BEEF-vdW run on Ag1 Ni5 [Pmmm] finished: E_form = 0.13 eV/atom
PET-MAD-S 1.6 (machine-learned potential) run on Al3 As5 Ga1 In1 [Imm2] finished: E_form = -0.52 eV/atom
MACE-MPA-0 (machine-learned potential) run on Pb2ZnO2Cl2 [C2/m] (remark: doubtful: it includes the strain energy of another functional's geometry) finished: E_form = -1.37 eV/atom
optB88-vdW run on Al1 As4 In4 Sb1 [R3m] (remark: doubtful: it includes the strain energy of another functional's geometry) finished: E_form = -0.21 eV/atom
OFR2 run on Ag2 Al3 Cu3 [R32] (remark: doubtful: it includes the strain energy of another functional's geometry) finished: E_form = -0.04 eV/atom
r2SCAN meta-GGA run on O6 Pb1 Sr2 Zr1 [R3] (remark: doubtful) finished: E_form = -2.75 eV/atom
MACE-MPA-0 (machine-learned potential) run on Al1 Ge2 Ni1 Sr1 [I4mm] finished: E_form = -0.46 eV/atom
r2SCAN meta-GGA run on Bi2 La1 Mg1 Ni2 [P-3m1] finished: E_form = -0.41 eV/atom
r2SCAN meta-GGA run on In1 S1 Se2 Y1 [Cc] finished: E_form = -1.44 eV/atom
r2SCAN meta-GGA run on MgBe4CdTe6 [P3] finished: E_form = -0.52 eV/atom
PET-MAD-S 1.6 (machine-learned potential) run on Cd2Ge2AsP3 [C2] finished: E_form = -0.16 eV/atom
PET-OMAD-S (machine-learned potential) run on Au1 In1 Y1 Zn1 [F-43m] finished: E_form = -0.56 eV/atom